Simulation summary

We ran DFT-r2SCAN on HfVTa2Ge2 in No. 107 and found that its electronic density of states near the Fermi level (within about 0.4 eV) is 0.496 states/eV per atom, its G_Hill is 49.42 GPa, its Young's modulus (Voigt–Reuss–Hill average) is 134.9 GPa, its c11 is 203.2 GPa, its c12 is 182.2 GPa and its c13 is 101.5 GPa.

We ran WC on ordered CuInSe1.25S0.75 in No. 44 (remark: doubtful: it includes the strain energy of another functional's geometry) and found that its mixing enthalpy with respect to P-4m2 CuInS2 and P-4m2 CuInSe2 is 4.925 meV per atom.

We ran DFT-PBEsol on the (101) surface of Sc2PdCu2 in No. 139 (9.6 Å thick) and found that its surface energy γ is 1.9 J/m^2.

We ran SOGGA on a Hf dopant on a Zr site in ZrAgIn2 in No. 123 (on 1 of 8 sublattice sites) (remark: doubtful: it includes the strain energy of another functional's geometry) and found that its energy of substitution is 0.5 eV.

We ran vdW-DF2 on Cs2TaBr4I2 in No. 139 and found that its ΔE_f is -1.7 eV per atom.

We ran r2SCAN+D3(BJ) on a neutral Ti vacancy defect in TiSi4C5 in No. 82 (40-atom supercell) and found that its theoretical ε(lowest unoccupied) − ε(highest occupied) is 0.514 eV.

We ran PBEsol+DMFT on an Al dopant on a Mn site in Heusler MnCo2Ge (x_Al = 12.5%) and found that its long-time d-shell moment in the paramagnet (maximum over sites) is 3.405 μB and its largest instantaneous d-shell moment m_inst is 3.587 μB.

We ran SevenNet-l3i5 (machine-learned potential) on a F dopant on an O site (site 4 of 4) in ordered Sr0.5Ca0.5SnO3 in No. 31 (on 1 of 24 sublattice sites) and found that its energy of substitution is -1.0 eV.

When CdIn2SnP4 in No. 121 is calculated with PET-OMat-S (machine-learned potential), the ΔE_f is -0.2 eV per atom.

When Nb substituting for Ce in ceria (CeO2) in Fm-3m (1 in 8) is calculated with DFT (LDA) (remark: doubtful: it includes the strain energy of another functional's geometry), the energy of substitution is 3.3 eV.

When InSnI3 in C2/m is calculated with PET-OMAD-S+D3(BJ) (machine-learned potential) (remark: doubtful: it relaxed to a cell whose proportions differ from the given one's by over 8%; without LO-TO splitting), the ω_max(Γ) is 131 cm⁻¹.

We ran DFT-HSE06 on a Nb dopant on a Zr site (15-fold site) in Zr3IrN in No. 63 (on 1 of 18 sublattice sites) and found that its electronic density of states near the Fermi level (within about 0.4 eV) is 0.370 states/eV per atom.

We ran DFT (LDA) on the (100) surface of SrAuCuGe2 in No. 119 (10.9 Å thick) (remark: doubtful) and found that its electronic density of states near the Fermi level (within about 0.2 eV) is 0.497 states/eV per atom.

When the (001) surface of NiZnAs in No. 129 (22.1 Å thick) is calculated with DFT-r2SCAN, the average nearest-neighbor distance is 2.462 Å, the z_max − z_min of the slab's atomic positions is 19.78 Å and the smallest interatomic separation is 2.437 Å.

We ran DFT-HSE06 on the (001) surface of Ca2BiF in No. 129 (8.8 Å thick) and found that its surface energy γ is 0.5 J/m^2.

When the (010) surface of WMoIrAg in No. 25 (15.7 Å thick) is calculated with v2-sregTM, the electron work function is 5.0 eV.

We ran PET-OMat-S (machine-learned potential) on ordered Cu2HgSn0.5Ge0.5S4 in No. 38 and found that its speed of sound (shear waves, polycrystal) is 2.100 km/s and its Debye temperature from elastic constants is 253.7 K.

When Sn substituting for Ir in A15 V3Ir in Pm-3n (1 in 8) is calculated with optB88-vdW (remark: doubtful: it includes the strain energy of another functional's geometry), the energy of substitution is 2.4 eV.

We ran MS2 on ordered PtS0.5Se1.5 in No. 156 (remark: doubtful: the average over energy may be far from the value at the Fermi level itself, and can even change the other way) and found that its electronic density of states near the Fermi level (within about 0.4 eV) is 0.153 states/eV per atom.

When NaGdSe2 in No. 166 is calculated with MACE-MPA-0 (machine-learned potential), the ΔE_f is -1.7 eV per atom.

When the (001) surface of rock salt neptunium antimonide (9.2 Å thick) is calculated with PBEsol+D3(BJ)-ATM, the electron work function is 3.9 eV.

We ran DFT-PBEsol on Pd2AsTe in No. 14 (remark: without LO-TO splitting) and found that its ω_max(Γ) is 203 cm⁻¹.

We ran MS0 on a neutral Zr vacancy in a sheet of Zr3TiS8 (36-atom cell) and found that its valence band maximum below the vacuum level is 6.7 eV.

We ran DFT (LDA) on a neutral K interstitial in Rb2KTeH in P4/mmm (40-atom cell, from the pure elements) (remark: doubtful: it includes the strain energy of another functional's geometry) and found that its defect formation enthalpy ΔH_f is 1.6 eV.